Simulation summary

| compound | functional | nearest surface Ru distance from adsorbate C [angstrom] | nearest surface Ru distance from adsorbate H [angstrom] | max. C-C bond length (adsorbate) [angstrom] | longest C–H bond in the adsorbed species [angstrom] |
|---|---|---|---|---|---|
| cyclo[CCCH<sub>2</sub>CH<sub>2</sub>CHCHCH<sub>2</sub>CH<sub>2</sub>]* on Ru(0001) | rev-vdW-DF2 | 2.02 | 1.90 | 1.55 | 1.17 |